Calculated properties

[SevenNet-l3i5 (machine-learned potential)] Ga5As4Sb in I-4m2, neutral Sb-on-Ga antisite (site 2 of 3), 30-atom cell, from the pure elements: formation enthalpy = 1.4 eV
[GGA-PBEsol] Zr3CN2 in P-6m2, hexagonal, V_Zr[0] center (site 3 of 4), 36-atom cell, from the pure elements: formation enthalpy = 8.3 eV
[HSE] Cs2MoCl4I2 in I4/mmm, tetragonal, V_Cl[0] center, 36-atom cell, from the pure elements (remark: doubtful: it includes the strain energy of another functional's geometry): formation enthalpy = 1.6 eV
[r²SCAN] intermetallic MgHf12Al3 in P4/mmm, tetragonal, V_Hf[0] center (site 2 of 5), 32-atom cell, from the pure elements: formation enthalpy = 2.1 eV
[AM05] BaRhO6I in P312, trigonal, He_i[0] center, 27-atom cell, from the pure elements (remark: doubtful: it includes the strain energy of another functional's geometry): formation enthalpy = 0.4 eV
[r²SCAN] Ta2Nb3C2N3 in P3m1, neutral Nb vacancy (site 2 of 3), 40-atom cell, from the pure elements: formation enthalpy = 4.0 eV
[PET-MAD-S 1.6 (machine-learned potential)] hafnium titanium carbide Hf5Ti2C7 in P-1, triclinic, Ti_Hf[0] center (site 1 of 3), 42-atom cell, from the pure elements: formation enthalpy = 0.3 eV
[WC] strontium phosphide Sr3P2 in P-3m1, trigonal, H_i[0] center, 30-atom cell, P-rich (remark: doubtful: it includes the strain energy of another functional's geometry): formation enthalpy = 0.6 eV
[LDA] SnGe4SSe4 in Cm, monoclinic, Se_i[0] center, 30-atom cell, from the pure elements (remark: doubtful: it includes the strain energy of another functional's geometry): formation enthalpy = 1.9 eV
[r²SCAN] intermetallic MoCr2 in P6_3/mmc, hexagonal, Cr_Mo[0] center, 36-atom cell, Cr-rich (remark: doubtful): formation enthalpy = 1.3 eV
[TM] CuBSSe in I212121, neutral S-on-B antisite, 32-atom cell, from the pure elements (remark: doubtful: it includes the strain energy of another functional's geometry): formation enthalpy = 2.7 eV
[PET-OMat-S (machine-learned potential)] palladium germanide Pd4Ge in Cmmm, orthorhombic, H_i[0] center, 30-atom cell, Ge-rich: formation enthalpy = -0.2 eV
[MACE-MPA-0 (machine-learned potential)] Zn2SSe in Pmc2_1, orthorhombic, V_Se[0] center (site 1 of 2), 32-atom cell, from the pure elements: formation enthalpy = 3.4 eV
[GGA-PBEsol] Ga2NP in Cm, neutral Ga-on-P antisite (site 2 of 2), 32-atom cell, from the pure elements (remark: doubtful): formation enthalpy = 2.0 eV
[r²SCAN] intermetallic Zr3ZnIn2 in P4/mmm, tetragonal, O_i[0] center, 24-atom cell, from the pure elements: formation enthalpy = -3.6 eV
[PET-OMAD-S+D3(BJ) (machine-learned potential)] LiAg3Br4 in I-42m, neutral Li vacancy, 32-atom cell, from the pure elements: formation enthalpy = 2.9 eV
[GAM] Sn5GeSe6 in C2/m, neutral Sn-on-Se antisite (site 2 of 2), 36-atom cell, from the pure elements (remark: doubtful: it includes the strain energy of another functional's geometry): formation enthalpy = 1.7 eV
[SCAN+rVV10] magnesium cadmium zinc oxide MgCd3Zn2O6 in Pm, monoclinic, V_Cd[0] center (site 3 of 3), 24-atom cell, from the pure elements (remark: doubtful: it includes the strain energy of another functional's geometry): formation enthalpy = 5.2 eV
[GGA-PBEsol] calcium yttrium silicide CaY3Si8 in P-4m2, tetragonal, V_Y[0] center (site 2 of 2), 48-atom cell, from the pure elements (remark: doubtful): formation enthalpy = 3.2 eV
[r²SCAN] intermetallic CoAuAgSn2 in P3m1, trigonal, V_Co[0] center, 30-atom cell, from the pure elements (remark: doubtful): formation enthalpy = -1.1 eV
[LDA] RhAu2Bi4 in C2/m, neutral Au-on-Rh antisite, 28-atom cell, from the pure elements (remark: doubtful: it includes the strain energy of another functional's geometry): formation enthalpy = 0.3 eV
[HSE] Gd2NCl3 in Pbcn, neutral Cl vacancy (4-fold site), 24-atom cell, from the pure elements (remark: doubtful: it includes the strain energy of another functional's geometry): formation enthalpy = 4.6 eV
[HSE] La3CuN3 in P4/mmm, neutral H interstitial, 28-atom cell, from the pure elements (remark: doubtful: it includes the strain energy of another functional's geometry): formation enthalpy = -0.2 eV
[GGA-PBEsol] potassium thorium oxide K4ThO4 in C2/m, monoclinic, V_K[0] center (5-fold site), 27-atom cell, from the pure elements: formation enthalpy = 2.7 eV